Calculated properties

tetragonal Zn3Mn9O16 [P-4m2] | r2SCAN+U | 1D u_rms(Zn) at 298 K 0.076 Å | 1D u_rms(Mn) at 298 K 0.068 Å | 1D u_rms(O) at 298 K 0.076 Å